{"formula": "α-quartz GeO2", "case": "aluminum-for-germanium substitution (Al(Ge)), charge +1, spin 1, about C2 symmetry, nucleus: Ge with 4 O at 1.71 to 1.86 Å, 1.86 Å from the atom with the most spin, mean of 2 alike", "xc": "PBEsol on HSE06 geometries", "nuclear quadrupole coupling constant CQ of ⁷³Ge [MHz]": -40.9, "spin-up minus spin-down electron count in the atom's Voronoi cell [electrons]": -0.009}
{"formula": "β-Si3N4", "case": "carbon–germanium complex (C(Si)–Ge(Si)), charge +1, spin 1/2, about C1 symmetry, nucleus: Ge with 4 N at 1.80 to 1.90 Å, part of the defect, 3.34 Å from the atom with the most spin", "xc": "HSE06", "nuclear quadrupole coupling constant CQ of ⁷³Ge [MHz]": -26.5, "electric field gradient asymmetry parameter": 0.66, "spin-up minus spin-down electron count in the atom's Voronoi cell [electrons]": -0.001, "net p-electron spin within the atom's projector augmented-wave sphere [electrons]": -0.001}